Simulation summary

Q: What does r²SCAN give for CaAlBO₄ (space group I4̄)?
A: The density is 2.89 g/cm³ and the cohesive energy is 6.41 eV/atom.

Task: estimate the r²SCAN result for YAu₉ (space group C2/m).
Answer: density 16.78 g/cm³, energy above competing phases 25 meV/atom, cohesive energy 3.78 eV/atom and states at Fermi level 0.30 per eV per atom

Q: What does r²SCAN give for BaThO3 (space group Cmcm)?
A: The density is 7.60 g/cm³, the energy above competing phases is 94 meV/atom and the cohesive energy is 6.83 eV/atom.
When BaThO3 (cubic perovskite, Pm-3m) is measured, the density is 7.63 g/cm³ (theoretical density).

Task: estimate the r²SCAN result for K₄Pb₃O₈ (space group R3̄m).
Answer: density 6.17 g/cm³ and cohesive energy 3.55 eV/atom

Q: What does r²SCAN give for Rb₃HfF₇ (space group P4/mbm)?
A: The density is 4.56 g/cm³, the energy above competing phases is 25 meV/atom and the cohesive energy is 4.87 eV/atom.

Task: estimate the r²SCAN result for PbLu₂O₄ (space group Cmcm).
Answer: density 10.17 g/cm³ and cohesive energy 6.26 eV/atom

Q: What does r²SCAN give for Li₂AuAs (space group Cmcm)?
A: The density is 6.74 g/cm³, the energy above competing phases is -50 meV/atom, the cohesive energy is 3.00 eV/atom and the states at Fermi level is 0.02 per eV per atom.

Q: What does PBE give for Li₈Al (space group I4/mmm)?
A: The density is 0.82 g/cm³, the energy above competing phases is 19 meV/atom, the cohesive energy is 1.85 eV/atom and the states at Fermi level is 0.43 per eV per atom.

Task: estimate the r2SCAN+U result for LiCoSbO₄ (space group P2₁/m).
Answer: density 4.99 g/cm³ and energy above competing phases 71 meV/atom

Q: What does PBE give for KAu₂Al₂ (space group I4/mmm)?
A: The density is 7.11 g/cm³, the cohesive energy is 3.11 eV/atom and the states at Fermi level is 0.48 per eV per atom.

Q: What does r²SCAN give for ScMnCo₂ (space group P4/mmm)?
A: The density is 6.77 g/cm³, the cohesive energy is 4.31 eV/atom and the states at Fermi level is 0.54 per eV per atom.

Task: estimate the PBE result for ScCuAl (space group Cmcm).
Answer: density 4.55 g/cm³, energy above competing phases 32 meV/atom, cohesive energy 4.13 eV/atom and states at Fermi level 0.84 per eV per atom

Task: estimate the r2SCAN+U result for LiNiVF7 (space group C2).
Answer: density 3.74 g/cm³

Task: estimate the r2SCAN+U+rVV10 result for Ni₃O₄ (space group Cmmm).
Answer: density 5.81 g/cm³ and energy above competing phases 19 meV/atom

Task: estimate the PBE result for TiBeSi (space group P6₃/mmc).
Answer: density 3.70 g/cm³, energy above competing phases -7 meV/atom, cohesive energy 5.06 eV/atom and states at Fermi level 0.26 per eV per atom

Task: estimate the r2SCAN+rVV10 result for CsCaBi (space group P4/nmm).
Answer: density 4.76 g/cm³, energy above competing phases -107 meV/atom and cohesive energy 2.77 eV/atom

Q: What does PBEsol give for potassium cyanamide (space group C2/m)?
A: The density is 2.23 g/cm³.

Task: estimate the r²SCAN result for Sb3AsO6 (space group P-1).
Answer: density 5.00 g/cm³, energy above competing phases 13 meV/atom and cohesive energy 4.09 eV/atom

Q: What does r²SCAN give for CuMnFeTe₃ (space group Imm2)?
A: The density is 5.52 g/cm³, the energy above competing phases is 97 meV/atom and the cohesive energy is 3.30 eV/atom.

Task: estimate the r²SCAN result for K₂SnAs₂ (space group Ibam).
Answer: density 3.39 g/cm³, energy above competing phases 4 meV/atom and cohesive energy 2.68 eV/atom

Task: estimate the r²SCAN result for NbCoSn half-Heusler.
Answer: density 8.62 g/cm³, energy above competing phases -157 meV/atom and cohesive energy 5.11 eV/atom
When NbCoSn (F-43m) is measured, the density is 8.51 g/cm³ (half-Heusler, polycrystal, 99.86% dense, spark plasma sintered, Archimedes).

Task: estimate the r²SCAN result for brannerite-type magnesium metavanadate.
Answer: density 3.65 g/cm³ and cohesive energy 5.78 eV/atom

Task: estimate the r²SCAN result for chromium(II) fluoride (space group P2₁/c).
Answer: density 3.82 g/cm³ and cohesive energy 4.45 eV/atom
Experimentally, CrF2 (P21/c) has a density of 3.79 g/cm³ (298 K) and a cohesive energy of 4.75 eV per atom (heats of formation).

Q: What does r2SCAN+rVV10 give for sodium tetrahydroxyborate (space group C2)?
A: The density is 2.22 g/cm³, the energy above competing phases is 34 meV/atom and the cohesive energy is 4.44 eV/atom.
As measured, NaH4BO4 (triclinic, P-1) has a density of 1.91 g/cm³ (specific gravity).